HfC [Fm-3m], dissolved Rh, rich limits set by the pure elements or spontaneous vacancies, ignoring other compounds
functional: RPBE on r2SCAN geometries
remark: the same calculation in r2SCAN missed its lab check; this route is in doubt
activation energy for Hf-vacancy-mediated diffusion at equilibrium under Hf-rich conditions, referenced to the most stable site: 10.48 eV
C-rich equilibrium activation enthalpy of diffusion via V_Hf, with its most stable site as the zero of energy: 9.36 eV